Simulation summary

tetragonal Y₂Co₂Zn [P4/mbm], substitutional gallium impurity at the zinc site, site fraction 1/6 by r²SCAN (remark: doubtful: the cells may be in different spin or electronic states, so their differences needn't come from the stated change) -> ΔE_sub -2.29 eV